First-principles data

Compound & System & Theory & Remark & Maximum cross-section σ$_{max}$ of the 1st of 3 O K-edge absorption peaks [Mb] & Peak absorption cross section at the oxygen K edge (2nd peak out of 3) [Mb] & Maximum cross-section of the 3rd of 3 peaks in the O K-edge absorption spectrum [Mb] \\
\hline
amorphous form of InGaZnO$_{4}$ & O atom (neighbours Ga at 1.93 Å (which has 6 O), In at 2.16 Å (5 O), In at 2.19 Å (5 O)), defect-free, quenched sample 4, 1 eV broadening, energy scale calibrated to ZnO's measured peak & r2SCAN with half a core hole & not checked against measurements; a learned potential made the glass & 0.72 & 1.00 & 1.12 \\